First-principles data

We ran r2SCAN on HfCuAs<sub>2</sub> (R-3m, #166) and found that its electronic density of states near the Fermi level (within about 0.2 eV) is 0.579 states/eV per atom and its average v<sub>F</sub> is 5.066 10⁵ m/s.

We ran CAM-B3LYP+SOC on AgCsPo (P4/nmm, #129) and found that its volume per atom is 40.2 Å³ per atom.